DFT results

According to B3LYP-D4/C-PCM with 12 explicit outer waters, [VOF4(H2O)]2− in water (oct., spin mult. 2) has a V–F bond length (avg.) of 1.942 Å, an average V–O distance to the oxo ligands of 1.600 Å, a mean V–O(aqua) distance of 2.433 Å, a number of hydrogen bonds accepted from the solute by outer-shell water molecules of 2 and a number of hydrogen bonds accepted from outer-sphere water molecules of 9.